Computed values

an O vacancy holding one H in amorphous Al-Sn-Zn oxide (Al:Sn:Zn = 1:2:4), mean over sites; HSE06 (relaxed in HSE06) + transition-state theory with r2SCAN prefactors (remark: a learned potential made the glass; not checked against measurements); log10(k/s⁻¹) of the lowest-barrier metal-to-metal H hop at 100 °C, q = +1 -9.0; log10(k/s⁻¹) of the lowest-barrier metal-to-metal H hop at 250 °C, q = +1 -2.7; log10(k/s⁻¹) of the lowest-barrier metal-to-metal H hop at 400 °C, q = +1 0.8